DFT results

compound	system	method	ground-state q_Bader(Cu) [e]	final-state Bader charge of Cu, including the core-hole charge [e]	max–min spread in initial-state Cu 2p3/2 chemical shifts among like atoms [eV]
bare Cu(111)	surface Cu atom (bonded to 9 Cu, and to N of the adsorbate; 0.1 Å above the adsorbate-free surface's top heavy atom; one of 2 alike) beside intact adsorbed benzotriazole, coverage 1.14 per nm²	r2SCAN on r2SCAN+rVV10 geometries	0.16	0.65	0.07